Calculated properties

vacant O site in low-density amorphous InGaZnO₄ (mass density 5.24 g/cm³), independent structural model 6 with 168 atoms by HSE06 (relaxed in HSE06) (remark: a learned potential made the glass; not checked against measurements; the RPA puts such levels lower in energy; corrected for the glass's own relaxation) → transition level below conduction band (+2/0, between each charge's most stable site) 0.17 eV
trigonal Te (P3₁21, trigonal), substitutional S dopant, best-case growth conditions for incorporation, μ_S = 0 eV and μ_Te = 0 eV with the elemental standard states as zero by r2SCAN+rVV10 with HSE06 band edges (remark: an unsure finite-size correction; the defect may not keep this charge in a larger cell; not checked against measurements) → formation energy with Fermi level at valence band top (charge -1) 1.18 eV
the gas-phase reaction AlHMe2 → AlHMe + Me by a collision-limit estimate on CCSD(T)//PBE0-D3(BJ) (remark: not checked against measurements) → log10 of an upper bound on the high-pressure rate constant in s⁻¹ (200 °C) -19.9, log10 of an upper bound on the high-pressure rate constant in s⁻¹ (300 °C) -13.3, log10 of an upper bound on the high-pressure rate constant in s⁻¹ (400 °C) -8.6
bare (110) face of molybdenum, reaction Mo(NtBu)2(NMe2)2 → Mo(NtBu)(NMe2)2* + NtBu* (Mo(NtBu)2(NMe2)2 = bis(tert-butylimido)bis(dimethylamido)molybdenum) at a full inhibitor layer of butylphosphonic acid (bound by BuPO3H2 → PC4H10O3* + ½ H2; 5.9 per nm²), 10 Pa gas pressure, 1.54 nm² cell by transition-state theory on rev-vdW-DF2//r2SCAN+rVV10 (remark: not checked against measurements; a structure isn't fully relaxed; a surface atom is drawn up, over an unknown barrier; from a constrained structure, not a true saddle; its electronic state is in doubt; with estimated vibrations) → log10 of the rate constant of the reaction from the adsorbed state in s⁻¹ (250 °C) -64.2
adsorbed CH₃C(CH₂)NC(CH₃)NC(CH₃)CH₃ on the Ni-terminated (100) surface of δ-Ni₂Si (axis convention b < a < c) by detailed balance with unit sticking on r2SCAN+rVV10//rev-vdW-DF2 (remark: the same calculation in rev-vdW-DF2 missed its lab check on binding energies) → log10 of the desorption rate constant in s⁻¹ (200 °C) -14.2, log10 of the desorption rate constant in s⁻¹ (300 °C) -8.1, log10 of the desorption rate constant in s⁻¹ (400 °C) -3.8
gas-phase ion-pair formation e⁻ + ZrCpF3 → ZrF3⁺ + Cp⁻ + e⁻ by B2GP-PLYP-D3(BJ)//ωB97X-D3(BJ) (remark: not checked against measurements) → thermochemical threshold energy at 0 K 10.41 eV
Nb2CS2 (R-3m), r2SCAN structure by PBEsol + Boltzmann transport with a constant mean free path (remark: the same calculation in r2SCAN missed its lab check; without dispersion, so weakly bound layers or chains may lie too far apart; the mean Hall coefficient's sign depends on the scattering that is assumed; so anisotropic that a polycrystal's value can lie far from the mean) → apparent carrier density from the size of the mean Hall coefficient at 295 K 3.29 ×10²² cm⁻³, Hall mobility at 295 K per nm of mean free path 0.949 cm²/(V s)
amorphous HfO₂ surface with 6.7 OH groups per nm², band of the O-H stretch of OH bonded to two Hf (the 2nd highest in wavenumber of 3 such; 2 modes per cell), computational cell 1.2 nm² in area by rev-vdW-DF2 (remark: one small patch, and a learned potential made the glass) → mean length of the stretching bonds 0.972 Å